Computed values

1. alpha-Al₂O₃ [R3̄c], Al-site C next to Al-site Mg, charge 0, atom: C with 3 O at 1.28 to 1.32 Å, part of the defect: PBEsol ΔSCF on r²SCAN geometries (remark: such values missed their lab check; less sure, as charge may have moved towards the hole) C 1s core-level binding energy shift relative to substitutional C on the Al site in charge state +1 -0.43 eV
2. gaseous WH2F, name: fluorodihydridotungsten: binary-encounter-Bethe (BEB) theory on Hartree-Fock orbitals with an ωB97M-V threshold (remark: not checked against measurements; Hartree-Fock's electronic state may differ from DFT's) electron-impact ionisation rate coefficient for Maxwellian electrons at kT = 2 eV 2.2e-16 m³/s, electron-impact ionisation rate coefficient for Maxwellian electrons at kT = 3 eV 1.6e-15 m³/s, electron-impact ionisation rate coefficient for Maxwellian electrons at kT = 5 eV 1e-14 m³/s, electron-impact ionisation rate coefficient for Maxwellian electrons at kT = 10 eV 4.9e-14 m³/s
3. clean Ag(111), ordered monolayer of the thiol C6H5F9S (R-SH → RS* + ½ H2, R = 1H,1H,2H,2H-perfluorohexyl), Γ = 3.47 molecules nm⁻², 1/cell: r²SCAN+rVV10 on rev-vdW-DF2 geometries (remark: not checked against measurements) WF of the uncoated surface 4.51 eV
4. interfacial Ru in the Cu(111)/Si₃N₄(0001) coincidence interface (beta polymorph of Si₃N₄), one impurity atom per 0.50 nm², near-coincidence match of 9:1 surface cells, in-plane rotation 0°, misfit accommodated by straining Si₃N₄ -0.3% and -0.3%: PBEsol (remark: not checked against measurements; an idealized interface, with no sites tried inside the Si3N4) solute binding energy at the most stable site relative to a substitutional site in bulk Cu, negative if bound -0.41 eV
5. gas-phase dissociation Mo(EtCp)⁻ → Mo⁻ + EtCp: ωB97M-V//ωB97X-D3(BJ) (remark: not checked against measurements) ΔE_diss(0 K) 2.60 eV
6. bulk LaF₃ crystal [P-3c1], etch reaction LaF3(s) + 2 N2H4(g) → LaF3(N2H4)2(g): ωB97M-V//r²SCAN+rVV10 (remark: only r2SCAN+rVV10 has a lab check's verdict) overall energy of reaction per atom etched 2.62 eV
7. a-InGaZnO₄ model prepared by cooling at 3 K/ps, Ga atom (bonded to 5 O; 3.52 Å from the defect) at an O vacancy (charge 0; the missing O was bonded to 3 In and 1 Zn; nearest metals In at 1.4 Å, In at 2.0 Å, In at 2.7 Å, Zn at 2.7 Å and Ga at 3.1 Å): HSE06 on r²SCAN geometries (remark: such values missed their lab check; a learned potential made the glass; it may ionize in a larger cell; the sign means little, as η is near 1) nuclear quadrupole coupling constant C_Q of ⁷¹Ga -17.8 MHz
8. monoclinic Hf₀.₅Zr₀.₅O₂, space group P21/c, doped with zinc (9.38% of cation sites) and containing 4.69% compensating oxygen vacancies, fully relaxed, single Zr₁₅Hf₁₄Zn₃O₆₁ SQS: r2SCAN (remark: not checked against measurements) relative energy (polar Pca2_1 phase = 0) -48.3 meV per formula unit
9. Co_5 on one layer of hexagonal BN (h-BN), energetically preferred flat adsorption geometry: r²SCAN+rVV10 (remark: the flat form may be barely stable, or a saddle; the flat form isn't level) shortest Co-Co distance in the cluster 2.27 Å, nearest-neighbour distance to surface N 2.18 Å, qB(cluster) 0.16 e, net Hirshfeld spin moment of the cluster 10.9 μB, cluster–support adhesion energy, E_adh (gas-phase cluster fixed in the adsorbed geometry as reference, positive for binding) 1.35 eV
10. NH₃-assisted Ta-O hydrolysis step in aqueous etching of Ta₂O₅ (modeled by the TaO(OH)₂-OTaO(OH)₂ cluster), 3 additional explicit water molecules, 1 M etchant, hydrolysis: PBE0-D3(BJ)/SMD//B3LYP-D4 (remark: this method missed its lab check; the change with temperature is unreliable; rough, as its top isn't a saddle; the metal has fewer neighbors than in many solids, so may react far more easily than its film; the metal may hold too few waters; ωB97M-V's barriers on metals are below measured ones; forms with a further bridge, which can be much lower, were left out) lg(k/s⁻¹) per bond from Eyring theory at 80 °C and c(etchant) = 1 mol/L 4.4
11. gas-phase dissociation Hf(MeCp)2Me(OMe) → Hf(MeCp)2Me + OCH3: ωB97M-V//ωB97X-D3(BJ) (remark: not checked against measurements) energy required to break the bond at T = 0 K 4.62 eV
12. reaction Hhfac* → hfac* + H* on Rh(111), Hhfac: hexafluoroacetylacetone (enol), hfac: hexafluoroacetylacetonate: r²SCAN+rVV10//rev-vdW-DF2 (remark: not checked against measurements; the slab's lower magnetic state isn't used) ΔEr (each adsorbed species calculated separately) -0.14 eV
13. zinc-blende GaAs [F-43m], Ca on Ga's site: r2SCAN N_unpaired (q = +1) 0.0
14. cyclo[CH(SiCl₂)CHCHCHCH](ads) → cyclo[CH(SiCl)CHCHCHCH](ads) + Cl(ads) on the Ni-terminated (100) surface of δ-Ni₂Si, indexed with b < a < c: rev-vdW-DF2 Si-Cl bond length in the transition state (breaking bond) 3.01 Å, abs(ν_imag) at the TS, rigid slab 67 cm^-1, net atomic Bader charges summed over the adsorbate in the transition state -0.27 e, change in forward activation energy on including zero-point energy -0.01 eV
15. gas-phase dissociative ionization e⁻ + Ga(NHMe) → Ga + NHMe⁺ (rearranged) + 2 e⁻: B2GP-PLYP-D3(BJ)//ωB97X-D3(BJ) (remark: not checked against measurements) 0 K thermochemical limit for the reaction 9.35 eV
16. *SiH₃ → *SiH₂ + *H on CoSi₂(111) (Si-terminated): r²SCAN+rVV10//rev-vdW-DF2 (remark: not checked against measurements) ΔEr (each adsorbed species calculated separately) -0.46 eV
17. clean W(110), reaction Hf(OtBu)4 → Hf(OtBu)3* + OtBu* (Hf(OtBu)4 = tetrakis(tert-butoxo)hafnium), surface cell area 1.48 nm²: RPBE//r²SCAN+rVV10 (remark: r2SCAN+rVV10 missed its lab check on barriers; crowded by its periodic images) Ea from the adsorbed state 0.26 eV, apparent activation energy relative to the separated reactants 1.98 eV
18. dissociative electron attachment to gas-phase WFCl₄ yielding Cl⁻ and WFCl₃: r²SCAN-D4//ωB97X-D3(BJ) (remark: not checked against measurements) 0 K thermochemical limit for the reaction -0.30 eV
19. P21/c monoclinic phase of HfO₂ with Ti dopants occupying 6.25% of cation sites, in-plane lattice fixed to the polar phase's (001) plane at -2% biaxial strain, most stable orientation of this phase, one Hf₃₀Ti₂O₆₄ special quasirandom structure: PBEsol (remark: not checked against measurements) calculated energy gap (counting any defect levels) 3.09 eV
20. amorphous AlOF, reaction Al(HCOO)* + 2 F* → Al vacancy + AlF2(HCOO)(g) at a top Al atom (originally bonded to 4 F and 2 O), in a rebuilt form of the surface, 1.39 nm² cell: rev-vdW-DF2//r²SCAN+rVV10 (remark: not checked against measurements; one site of one small amorphous model) desorption energy (E_des) of the etch product 5.15 eV
21. wurtzite AlN containing 50 at.% erbium relative to total cations, fully relaxed, single Al₂₄Er₂₄N₄₈ SQS: HSE06 ε⊥^S (static, E ⊥ c) 10.50, static relative permittivity εr along c at constant strain 14.90
22. gas-phase EI fragmentation pathway AlH₂(NiPr₂) + e⁻ → AlH(NiPr₂) + H⁺ + 2e⁻: ωB97M-V//ωB97X-D3(BJ) (remark: not checked against measurements) 0 K thermochemical limit for the reaction 17.18 eV
23. amorphous HfO2 between Pt(111) electrodes, Hf atom (bonded to 5 O at 2.02 to 2.19 Å and 2 Pt at 2.63 to 3.39 Å; 2.3 Å into the amorphous HfO2 from the electrode's outer plane) in a stack: r²SCAN ΔSCF (remark: atoms' shifts narrowly missed their lab check; one small model of the interface; the stack has a lower, rebuilt form; the oxide's binding energies are probably too high) Fermi-referenced Hf 4f binding energy of the solid minus the vacuum-referenced value for HfF₄ gas -9.83 eV
24. clean NiAl(110), C atom (bonded to 3 H and C) of intact adsorbed EtSH, at a coverage of 1.08/nm²: PBEsol ΔSCF on r²SCAN+rVV10 geometries (remark: its lab check passed, but had no case like this; the hole is probably overscreened in this small cell; a charge-transfer final state, so the main line may lie higher) C 1s binding energy (referenced to the Fermi level, calibrated to one measured line) 285.84 eV
25. PF₃ adlayer on the Al-terminated RuAl(100) surface, supercell area of 1.07 nm²: rev-vdW-DF2 eΦ at an adsorbate coverage of 0.9 per nm² 4.40 eV, mean Bader charge per adsorbate at 0.9 per nm² -1.85 e, eΦ at an adsorbate coverage of 1.9 per nm² 5.10 eV, mean Bader charge per adsorbate at 1.9 per nm² -1.80 e, eΦ at an adsorbate coverage of 2.8 per nm² 5.66 eV, mean Bader charge per adsorbate at 2.8 per nm² -1.74 e
26. monoclinic Ga₂O₃, Sb interstitial, minimum-energy geometry along the jump path: r2SCAN (remark: a rival form or path lies close; not checked against measurements) algebraically smallest eigenvalue of Pij, the elastic dipole tensor, in the +3 charge state with EF at the valence-band edge (positive if the crystal expands) 15.9 eV, middle principal elastic dipole moment at charge +3, Fermi level at VBM (sign convention: positive expands the crystal) 20.3 eV, P_max(q = +3, EF = E_VBM), largest eigenvalue of the elastic dipole tensor (positive = expansion) 37.6 eV
27. Ge-terminated Si(001)-(2×1), clean apart from the reaction site, with Ge as the top atomic layer, reaction SiH2Cl* → SiH2* + Cl* (decomposition of an adsorbed fragment; the group's Cl moves to a surface Ge atom that is three or more bonds from its site, and its Si atom bonds to a surface Ge atom that is two bonds from its site) at the two atoms of one dimer (Ge-SiH2Cl and Ge-Cl), 2.36 nm² supercell: rev-vdW-DF2//r²SCAN+rVV10 (remark: r2SCAN+rVV10 missed its lab check on barriers; a state with two lone dangling bonds may have a lower, spin-polarized form) E_act 0.82 eV, reverse activation energy 0.20 eV
28. SiH(SiH₃)₂-F (solvent: water), pre-attack state, target bond denoted by the dash: B3LYP-D4/C-PCM Si–F distance to the leaving group 1.648 Å
29. a-SiO₂ (4.1 OH/nm²), reaction O-H* + HfCl4 → O-HfCl3* + HCl at a full inhibitor layer of tris(dimethylamino)(methyl)silane (bound by SiMe(NMe2)3 + H* → SiC5H15N2* + C2H7N; 1.4 per nm²), 1.45 nm² surface unit cell, gas-phase pressure of 10 Pa: transition-state theory on r²SCAN+rVV10 (remark: not checked against measurements; one patch of a glass that a learned potential made; the slab has a lower form; with estimated vibrations) Arrhenius activation energy at 250 °C, relative to the adsorbed state 0.75 eV, log10 of the first-order pre-exponential factor for reaction of the adsorbed species in s⁻¹ at 250 °C 13.1, common logarithm of the forward reaction rate coefficient (per second, from the adsorbed state) at 250 °C 5.9, log10 of the reactive uptake coefficient at 250 °C -3.8
30. m-HfO₂, O-site N, O sublattice position coordinated by 3 Hf atoms, mean separation 2.08 Å, total spin magnetization 1 μB (charge state +4), 0 μB (charge state +3), metastable state of the +4 defect: HSE06 (remark: it has rearranged away from the named sites; one charge is never the lowest (negative U); such values missed their lab check) E_rel (q = +4, from the q = +3 geometry) 1.37 eV, Huang–Rhys factor S for relaxation in charge state +4 from the geometry of charge state +3 34, effective vibrational quantum ħΩ at charge +4 along the generalized coordinate Q between charge states +4 and +3 36 meV, E_rel (q = +3, from the q = +4 geometry) 1.38 eV, Huang–Rhys factor S for relaxation in charge state +3 from the geometry of charge state +4 36, effective vibrational quantum ħΩ at charge +3 along the generalized coordinate Q between charge states +4 and +3 34 meV
31. Si(100)-(2×1), with one H on each dimer atom, reaction Si-H* + Mo(C6H6)2 → Si-Mo(C6H6)(C6H6·H)*, 1.18 nm² cell, gas at 10 Pa: transition-state theory on HSE06-D3(BJ)//r²SCAN+rVV10 (remark: r2SCAN+rVV10 missed its lab check on sticking probabilities; a lower path may exist; a structure isn't fully relaxed; with estimated vibrations) common logarithm of the net per-site reaction rate in s⁻¹ at 150 °C, competition from other reactions ignored -17.0, common logarithm of the net per-site reaction rate in s⁻¹ at 250 °C, competition from other reactions ignored -13.6, common logarithm of the net per-site reaction rate in s⁻¹ at 350 °C, competition from other reactions ignored -11.2, common logarithm of the net per-site reaction rate in s⁻¹ at 450 °C, competition from other reactions ignored -9.6
32. PSG with a cation fraction P/(P + Si) of 1/9 (model Si₃₂P₄O₇₄), one CH4 molecule, most favorable site in one cell, center to nearest glass atom 3.27 Å before insertion, shortest contact after insertion 2.67 Å for H–O, no thermal motion: r²SCAN+rVV10 (remark: the glass is a bond-switching model) harmonic vibrational frequency of the guest's 7th highest mode with the glass atoms frozen 1320 cm^-1, harmonic vibrational frequency of the guest's 8th highest mode with the glass atoms frozen 1310 cm^-1, harmonic vibrational frequency of the guest's 9th highest mode with the glass atoms frozen 1300 cm^-1, harmonic vibrational frequency of the guest's 10th highest mode with the glass atoms frozen 210 cm^-1, harmonic vibrational frequency of the guest's 11th highest mode with the glass atoms frozen 200 cm^-1, harmonic vibrational frequency of the guest's 12th highest mode with the glass atoms frozen 140 cm^-1